First-principles data

HfTi3C3N in R3m, no. 160, under biaxial strain of -1% in the (0001) plane; PBEsol; cell length a 3.059 Å; c lattice constant 30.18 Å; volumetric mass density 7.579 g/cm³; mean distance to the closest neighbouring atom 2.150 Å; minimum first-shell distance around Hf 2.199 Å; distance from Hf to its farthest first-shell neighbor 2.228 Å